DFT results

We ran r2SCAN+D3(BJ)-ATM on Li2CaGe(110) surface (Fm-3m) (9.3 Å film) and found that its E_vac − EF is 3.02 eV.

When a neutral Ag vacancy (site 3 of 5) in Ag12InSn3 (P4/mmm) (32-atom cell) is calculated with PBEsol, the density of states within about 0.4 eV of the Fermi energy is 0.336 states/eV per atom.

We ran SevenNet-0 (machine-learned potential) on the (100) surface of LaAgGa2Al (I-4m2) (4.3 Å film) and found that its E_surf is 0.90 J/m².

We ran PET-OMat-S (machine-learned potential) on Br substituting for S (5-fold site) in Mn2SnS4 (Cmmm) (1 in 16) and found that its energy of substitution is 0.23 eV.

When a palladium atom occupying an iron lattice site in L10 NiFe (12.5% Pd) is calculated with PBEsol+DMFT, the largest lasting magnetic moment of any d shell in the paramagnetic regime is 2.293 Bohr magnetons and the largest instantaneous d-shell magnetic moment is 2.612 Bohr magnetons.

When a neutral missing copper atom in Ba2NiCu (R3m) (28-atom cell, from the pure elements) is calculated with MS-PBEl (remark: doubtful: it includes the strain energy of another functional's geometry), the E_form is 0.35 eV.

When a neutral missing silicon atom in Cu2FeSiSe4 (Fmm2) (32-atom cell) is calculated with PBEsol (remark: doubtful: the moment doesn't fit the electron count, so bands are partly filled on this k-mesh), the M_tot per cell is 0.634 Bohr magnetons and the largest on-site spin moment is 3.095 Bohr magnetons.

When CdHgZn3Te5 (Cm) is calculated with HSE06, the ΔHf is -0.54 eV/atom.

We ran LDA on BaSr2Pd2(100) surface (Cmc21) (6.7 Å film) and found that its density of states within about 0.2 eV of the Fermi energy is 0.553 states/eV per atom.

We ran HSE06 on UBiTe(100) surface (P4/nmm) (10.9 Å film) (remark: doubtful: it includes the strain energy of another functional's geometry) and found that its E_surf is 0.69 J/m².

We ran PBEsol on the (001) surface of Au3InGaSb (P21/m) (8.1 Å film) and found that its E_vac − EF is 4.36 eV.

We ran r²SCAN on a neutral Sb vacancy in InAu2Sb (Pm) (32-atom cell) and found that its density of states within about 0.4 eV of the Fermi energy is 0.388 states/eV per atom.

When WMoC (P-3m1) is calculated with PBEsol, the cell volume per atom is 12.3 Å³ per atom.

When a (100)-oriented slab of Ag2Sn (about 7 Å thick) is calculated with N12, the density of states within about 0.2 eV of the Fermi energy is 0.403 states/eV per atom.

When the (100) surface of FePdP (P4/nmm) (5.4 Å film) is calculated with HSE06, the E_vac − EF is 4.87 eV.

When La2Pt8Cu2AlGa3 (Pm) is calculated with r²SCAN, the ΔHf is -0.84 eV/atom.

When a tin atom occupying a magnesium lattice site (13-fold site) in Mg4CuIn (C2/c) (1 in 16) is calculated with PBEsol, the energy of substitution is 0.02 eV.

We ran PBEsol on a neutral missing zinc atom in WPt6Zn (P4/mmm) (32-atom cell) and found that its density of states within about 0.4 eV of the Fermi energy is 0.603 states/eV per atom.

We ran PBEsol on the (110) surface of V3Ag2 (I4/mmm) (8.5 Å film) and found that its E_vac − EF is 4.50 eV.

When Li substituting for Mg in antiperovskite MgCo3C (Pm-3m) (1 in 8) is calculated with r2SCAN+rVV10 (remark: doubtful), the M_tot per cell is 13.6 Bohr magnetons.

When a neutral W interstitial in HfWC (P31m) (27-atom cell, from the pure elements) is calculated with PBEsol, the E_form is 6.82 eV.

We ran SOGGA on BaCaGe (Pnma) (remark: doubtful: it includes the strain energy of another functional's geometry) and found that its ΔHf is -0.59 eV/atom.

We ran LDA on a sheet of AgP2F12 and found that its E_vac − EF is 9.96 eV.

We ran PBEsol on CsI2Br(001) surface (Pnma) (9.7 Å film) and found that its conduction band minimum below the vacuum level is 3.97 eV.

We ran PBEsol on SnPbCd8Se2Te8 (Cmmm) and found that its cell volume per atom is 27.0 Å³ per atom.

When S substituting for Te (site 1 of 2) in Y8Bi3SbTe4 (R-3m) (1 in 8) is calculated with r2SCAN+D3(BJ), the density of states within about 0.4 eV of the Fermi energy is 0.399 states/eV per atom.

We ran HSE06 on a gold atom occupying a palladium lattice site in Sc4RhPd2In (R-3m) (1 in 8) and found that its density of states within about 0.4 eV of the Fermi energy is 0.442 states/eV per atom.

When Mg2Pd3Zn4 (C2/m) is calculated with PET-OMat-S (machine-learned potential), the GH is 33.65 GPa, the Young's modulus (Voigt–Reuss–Hill average) is 90.37 GPa, the Poisson's ratio from the Hill-averaged bulk and shear moduli is 0.343, the polycrystalline longitudinal sound velocity is 4.310 km s⁻¹, the polycrystalline shear wave velocity is 2.108 km s⁻¹ and the θD from elastic constants is 283.7 K.

We ran HSE06 on a neutral missing zirconium atom in Zr4CoNi (I422) (24-atom cell) and found that its density of states within about 0.4 eV of the Fermi energy is 0.842 states/eV per atom.

We ran SevenNet-0 (machine-learned potential) on Ta5W4Ru (P4/mmm) and found that its GH is 41.50 GPa, its Young's modulus (Voigt–Reuss–Hill average) is 118.0 GPa, its C11 is 303.7 GPa, its C12 is 226.5 GPa, its C13 is 227.6 GPa and its C33 is 291.8 GPa.

When Si substituting for Cu in stannite Cu2HgGeS4 (I-42m) (10% Si) is calculated with HSE06, the calculated HOMO-LUMO gap is 0.000 eV.

When L12 AgCu3(111) surface (4.3 Å film) is calculated with r²SCAN, the E_surf is 1.26 J/m².